We ran HSE06-D3(BJ)//r²SCAN+rVV10 on the reaction Y(acac)2* + F* + Hacac(g) → Y(acac)3* + HF(g) at a top Y atom (originally bonded to 3 O and 3 F) on fluorinated bixbyite Y2O3(111), with 3.1 F per nm² (1.94 nm² cell) (remark: not checked against measurements; a state may be metastable) and found that its reaction energy of the ligand uptake step is 0.51 eV.
When the reaction La* + Cl* + Hacac(g) → La(acac)* + HCl(g) at a top La atom (originally bonded to 8 Cl) on LaCl3 (10-10) (surface unit cell of 1.96 nm²) is calculated with HSE06-D3(BJ)//r²SCAN+rVV10 (remark: not checked against measurements), the reaction energy of the ligand uptake step is -0.27 eV.
When the reaction Ga* + F* + HBr(g) → GaBr* + HF(g) at a top Ga atom (originally bonded to 3 F and 2 O) on fluorinated β-Ga2O3(010), θ(F) = 11.6 nm⁻² (surface unit cell of 1.37 nm²) is calculated with rev-vdW-DF2//r²SCAN+rVV10 (remark: not checked against measurements; the surface is metastable, as it has a lower form), the reaction energy of the ligand uptake step is -0.59 eV.
When the reaction Sr* + F* + Zn(C2H5)2(g) → Sr(C2H5)* + ZnF(C2H5)(g) at a top Sr atom (originally bonded to 7 F) on SrF2 (111) (surface unit cell of 1.29 nm²) is calculated with r²SCAN+rVV10 (remark: not checked against measurements), the reaction energy of the ligand uptake step is 1.99 eV.
When the reaction Hf* + H(Me2amd)(g) → Hf(Me2amd)* + H* (on O) (Me2amd = N,N'-dimethylacetamidinate) at a top Hf atom (originally bonded to 6 O) on clean m-HfO2(-111) (surface unit cell of 1.31 nm²) is calculated with HSE06-D3(BJ)//r²SCAN+rVV10 (remark: not checked against measurements), the reaction energy of the ligand uptake step is -2.35 eV.
We ran HSE06-D3(BJ)//r²SCAN+rVV10 on the reaction Ag* + NH3(g) → Ag(NH3)* at a top Ag atom (originally bonded to 4 Cl) on AgCl (100) (surface unit cell of 1.81 nm²) (remark: not checked against measurements; the whole slab distorted, so it may not be the real surface) and found that its reaction energy of the ligand uptake step is -0.65 eV.
When the reaction Sc(acac)2* + F* + Hacac(g) → Sc(acac)3* + HF(g) at a top Sc atom (originally bonded to 5 F) on ScF3(100) at its fivefold site (surface unit cell of 1.62 nm²) is calculated with HSE06-D3(BJ)//r²SCAN+rVV10 (remark: not checked against measurements; a state may be metastable; crowded by its periodic images; includes a rearrangement of the surface), the reaction energy of the ligand uptake step is 1.87 eV.
We ran HSE06-D3(BJ)//r²SCAN+rVV10 on the reaction Co(acac)* + Cl* + Hacac(g) → Co(acac)2* + HCl(g) at a top Co atom (originally bonded to 5 Cl) on CoCl2 (10-14) (surface unit cell of 1.49 nm²) (remark: not checked against measurements) and found that its reaction energy of the ligand uptake step is 0.35 eV.
We ran HSE06-D3(BJ)//r²SCAN+rVV10 on the reaction AlI* + F* + HI(g) → AlI2* + HF(g) at the added Al atom (originally bonded to 5 F) on α-AlF3 (01-12) surface with one additional AlF3 unit on it (surface unit cell of 1.92 nm²) (remark: not checked against measurements; a state may be metastable) and found that its reaction energy of the ligand uptake step is 0.40 eV.
When the reaction Si* + F* + Hacnac(g) → Si(acnac)* + HF(g) (acnac = 4-iminopent-2-en-2-olate) at a top Si atom (originally bonded to 3 O and 1 F) on α-cristobalite SiO2(101) with 4.9 F per nm² (1.63 nm² cell) is calculated with r²SCAN+rVV10 (remark: not checked against measurements), the reaction energy of the ligand uptake step is 0.29 eV.
We ran ωB97M-V//r²SCAN+rVV10 on the reaction Ni(Me2amd)* + H(Me2amd)(g) → Ni(Me2amd)2* + H* (on O) (Me2amd = N,N'-dimethylacetamidinate) at a top Ni atom (originally bonded to 5 O) on NiO(100) at zero adsorbate coverage (surface unit cell of 1.38 nm²) (remark: not checked against measurements; crowded by its periodic images) and found that its reaction energy of the ligand uptake step is -0.72 eV.
When the reaction Ga* + F* + HCOOH(g) → Ga(HCOO)* + HF(g) at a top Ga atom (originally bonded to 5 F) on GaF3(01-12) at its fivefold site (surface unit cell of 2.01 nm²) is calculated with rev-vdW-DF2//r²SCAN+rVV10 (remark: not checked against measurements), the reaction energy of the ligand uptake step is -0.96 eV.
When the reaction Zn(CH3)* + F* + CH4(g) → Zn(CH3)2* + HF(g) at a top Zn atom (originally bonded to 5 F) on ZnF2 (110) (surface unit cell of 1.65 nm²) is calculated with HSE06-D3(BJ)//r²SCAN+rVV10 (remark: not checked against measurements; a state may be metastable), the reaction energy of the ligand uptake step is 2.74 eV.
We ran rev-vdW-DF2//r²SCAN+rVV10 on the reaction Zr(HCOO)2* + HCOOH(g) → Zr(HCOO)3* + H* (on O) at a top Zr atom (originally bonded to 6 O) on clean m-ZrO2(-111) (surface unit cell of 1.33 nm²) (remark: not checked against measurements; a state may be metastable) and found that its reaction energy of the ligand uptake step is -1.48 eV.
We ran r²SCAN+rVV10 on the reaction Cu* + Cl* + H2(g) → CuH* + HCl(g) at a top Cu atom (originally bonded to 4 Cl) on CuCl2 (001) (surface unit cell of 1.67 nm²) (remark: not checked against measurements; a lower magnetic state may exist; a state may be metastable) and found that its reaction energy of the ligand uptake step is 1.05 eV.
When the reaction Hf* + F* + Hhfac(g) → Hf(hfac)* + HF(g) at a top Hf atom (originally bonded to 6 F) on HfF4 (100) (surface unit cell of 1.52 nm²) is calculated with ωB97M-V//r²SCAN+rVV10 (remark: not checked against measurements), the reaction energy of the ligand uptake step is -0.87 eV.
We ran RPBE//r²SCAN+rVV10 on the reaction Y* + pyridine(g) → Y(py)* (py = pyridine) at a top Y atom (originally bonded to 8 F) on YF3 (010) (surface unit cell of 1.66 nm²) (remark: not checked against measurements) and found that its reaction energy of the ligand uptake step is -0.18 eV.
When the reaction In(OCH3)* + F* + CH3OH(g) → In(OCH3)2* + HF(g) at a top In atom (originally bonded to 6 F) on InF3(01-12) (1.17 nm² cell) is calculated with rev-vdW-DF2//r²SCAN+rVV10 (remark: not checked against measurements), the reaction energy of the ligand uptake step is 0.16 eV.
We ran ωB97M-V//r²SCAN+rVV10 on the reaction Mg* + Cl* + C2H6(g) → Mg(C2H5)* + HCl(g) at a top Mg atom (originally bonded to 5 Cl) on MgCl2 (10-14) (surface unit cell of 1.56 nm²) (remark: not checked against measurements) and found that its reaction energy of the ligand uptake step is 2.86 eV.
We ran HSE06-D3(BJ)//r²SCAN+rVV10 on the reaction Zr(acac)2* + F* + Hacac(g) → Zr(acac)3* + HF(g) at a top Zr atom (originally bonded to 6 F) on ZrF4(-111) in the β phase (surface unit cell of 1.80 nm²) (remark: not checked against measurements) and found that its reaction energy of the ligand uptake step is 0.06 eV.
When the reaction Cd(hfac)* + F* + Hhfac(g) → Cd(hfac)2* + HF(g) at a top Cd atom (originally bonded to 7 F) on CdF2 (111) (surface unit cell of 1.50 nm²) is calculated with HSE06-D3(BJ)//r²SCAN+rVV10 (remark: not checked against measurements), the reaction energy of the ligand uptake step is -0.06 eV.
We ran r²SCAN+rVV10 on the reaction La(OCH3)2* + F* + Si(CH3)3(OCH3)(g) → La(OCH3)3* + SiF(CH3)3(g) at a top La atom (originally bonded to 9 F) on LaF3 (0001) (surface unit cell of 1.33 nm²) (remark: not checked against measurements) and found that its reaction energy of the ligand uptake step is 0.07 eV.
We ran ωB97M-V//r²SCAN+rVV10 on the reaction Ti* + Hacnac(g) → Ti(acnac)* + H* (on O) (acnac = 4-iminopent-2-en-2-olate) at a top Ti atom (originally bonded to 5 O) on bare rutile TiO2(110) (1.15 nm² cell) (remark: not checked against measurements; a state may be metastable; sensitive to the slab's thickness) and found that its reaction energy of the ligand uptake step is -2.00 eV.
When the reaction AlBr2* + F* + HBr(g) → AlBr3* + HF(g) at a top Al atom (originally bonded to 3 F and 3 O) on fluorinated α-Al2O3(0001), θ(F) = 10.2 nm⁻² (reconstructed surface, 1.37 nm² cell) is calculated with ωB97M-V//r²SCAN+rVV10 (remark: not checked against measurements; a state may be metastable; the starting site has a lower form; the surface has many rebuilt forms, and lower ones may exist), the reaction energy of the ligand uptake step is 0.41 eV.
We ran RPBE//r²SCAN+rVV10 on the reaction Si* + F* + CH4(g) → Si(CH3)* + HF(g) at a top Si atom (originally bonded to 3 N and 1 F) on β-Si3N4(0001) surface terminated with 6.0 F and 6.0 NH per nm² (surface unit cell of 1.50 nm²) (remark: not checked against measurements) and found that its reaction energy of the ligand uptake step is 1.78 eV.
When the reaction Zr* + iPrOH(g) → Zr(OiPr)* + H* (on O) at a top Zr atom (originally bonded to 6 O) on bare monoclinic ZrO2(-111) (1.33 nm² cell) is calculated with r²SCAN+rVV10 (remark: not checked against measurements), the reaction energy of the ligand uptake step is -1.89 eV.
When the reaction La(hfac)2* + Hhfac(g) → La(hfac)3* + H* (on O) at a top La atom (originally bonded to 6 O) on La2O3(0001) (hexagonal, bare surface) (surface unit cell of 1.20 nm²) is calculated with HSE06-D3(BJ)//r²SCAN+rVV10 (remark: not checked against measurements; a state may be metastable; crowded by its periodic images), the reaction energy of the ligand uptake step is -2.11 eV.
When the reaction Al* + F* + Zn(C2H5)2(g) → Al(C2H5)* + ZnF(C2H5)(g) at a top Al atom (originally bonded to 4 F and 2 O) on amorphous AlOF (reconstructed surface, 1.39 nm² cell) is calculated with r²SCAN+rVV10 (remark: not checked against measurements; one site of one small amorphous model), the reaction energy of the ligand uptake step is 0.89 eV.
We ran rev-vdW-DF2//r²SCAN+rVV10 on the reaction Sn(CH3)* + F* + CH4(g) → Sn(CH3)2* + HF(g) at a top Sn atom (originally bonded to 6 F) on SnF4 (001) (surface unit cell of 1.65 nm²) (remark: not checked against measurements; a state may be metastable) and found that its reaction energy of the ligand uptake step is 1.88 eV.
When the reaction HfH* + F* + H2(g) → HfH2* + HF(g) at a top Hf atom (originally bonded to 6 F) on HfF4 (100) (surface unit cell of 1.52 nm²) is calculated with r²SCAN+rVV10 (remark: not checked against measurements), the reaction energy of the ligand uptake step is 2.19 eV.
We ran RPBE//r²SCAN+rVV10 on the reaction Mg* + F* + HCOOH(g) → Mg(HCOO)* + HF(g) at a top Mg atom (originally bonded to 5 F) on MgF2 (110) (surface unit cell of 1.58 nm²) (remark: not checked against measurements) and found that its reaction energy of the ligand uptake step is 0.10 eV.
When the reaction ZnCl2(py)* + pyridine(g) → ZnCl2(py)2* (py = pyridine) at a top Zn atom (originally bonded to 3 O) on bare wurtzite ZnO(10-10) (1.34 nm² cell) is calculated with r²SCAN+rVV10 (remark: not checked against measurements; a state may be metastable), the reaction energy of the ligand uptake step is -1.01 eV.